DFT results

At the PBEsol level, the band of the Si-O stretch of OH bonded to Si (mixed with the bend of OH bonded to Si; motion of the slab's own bonds; the higher in wavenumber of 2 such; one mode per cell) at the reacting site before the step O-H* + Ir(MeCp)(chd) → O-Ir(chd)* + MeCpH (chd = 1,3-cyclohexadiene) on SiO2(101) (α-cristobalite, 4.9 single silanols/nm²) (simulation cell of 1.6 nm²) (remark: not checked against measurements) shows an infrared intensity (per cell, field normal to the surface) of 9.4 km/mol.